Computed values

Crystal  Symmetry  Method  Bulk modulus B [GPa]
NpRu₂  Fd3̄m  r²SCAN  168
LiSrP  P6₃/mmc  r²SCAN  48
CrVSe₃  P2₁/m  r²SCAN  59
Y₂NiSn₄  Amm2  r²SCAN  73
NaCu4As2  R-3m  r²SCAN  62
CaNi₅Si₂  Immm  r²SCAN  136
Sr₃Ni₄Al₂  C2/m  r²SCAN  47
UH₁₂C₈O₆  P1̄  r2SCAN+rVV10  34